formula; space group; theory; magnetic moment per atom [μ_B/atom]
Ba4Te3; R-3m, rhombohedral; rev-vdW-DF2; 0.00